Computed values

Crystal; Space group; Case; Method; Result
BaPt₂AuGe; P4mm, no. 99; -; r2SCAN meta-GGA; net spin moment 0.00 Bohr magnetons per atom
LuAlSi; Cmcm, no. 63; -; r2SCAN meta-GGA; net spin moment 0.00 Bohr magnetons per atom
Hf₂SeBr₅; Cm, no. 8; -; rev-vdW-DF2; mean atomic volume 29.5 Å³/atom
Pt2B; P4/mmm; no spin; r2SCAN meta-GGA; "density 16.62 g/cm3; E_coh 5.75 eV atom⁻¹; total density of states (TDOS) at EF 0.421 per eV per atom"
SrSeO₃; Pnma, no. 62; -; HSE06 hybrid DFT; theoretical minimum direct band gap 5.39 eV
GaH₂(NH₂); Amm2, no. 38; -; the Bethe-Salpeter equation (on r2SCAN's bands); "lowest singlet exciton binding energy from the Bethe–Salpeter equation 0.616 eV; E(first non-dark singlet) − E(S1) 616 meV"
BaSbS3; P21/c; -; r2SCAN meta-GGA; net spin moment 0.00 Bohr magnetons per atom
K₄HgAs₂; R3̄m, no. 166; -; r2SCAN meta-GGA; ΔHf -0.57 eV atom⁻¹
CuPtTe3; R3m; -; optB86b-vdW; net spin moment 0.00 Bohr magnetons per atom
Cs₃Zr₄Se₈; Pm, no. 6; -; r2SCAN+rVV10; intermediate plasma frequency ωp normalized to the smallest ωp 6.4
Y₂ZnN₂S; R3̄m, no. 166; temperature: 300; r2SCAN meta-GGA; "lattice thermal conductivity along the most conductive direction at 300 K (BTE, r2SCAN) 19.39 W/(m K); lattice thermal conductivity along the least conductive direction at 300 K (BTE, r2SCAN) 17.25 W/(m K); lattice thermal conductivity anisotropy ratio κ_max/κ_min at 300 K (BTE, r2SCAN) 1.12; Tr(κL)/3 of the isotopically pure material at 300 K (BTE, r2SCAN functional) 19.15 W/(m K); mean relative phonon linewidth at 300 K (BTE, r2SCAN) 0.9 %; fraction of the phonon thermal conductivity carried by interband tunneling at 300 K (r2SCAN BTE) 1 %"
Nb₂BeBP; P6̄m2, no. 187; -; r2SCAN meta-GGA; mean atomic volume 12.4 Å³/atom